Simulation summary

Compound  Symmetry  System  Functional  Remark  Activation energy of diffusion with equilibrium vacancies (Nb-rich) [eV]  Activation energy of diffusion with equilibrium vacancies (Si-rich) [eV]
niobium disilicide  P6222  vacancy-mediated potassium diffusion, substitutional on the Si site, paired with a Si vacancy, chemical potentials limited by the elemental phases or spontaneous vacancy formation, competing compounds neglected  optB86b-vdW on r2SCAN geometries  the same calculation in r2SCAN missed its lab check; diffusion in real samples may be far faster  1.92  2.72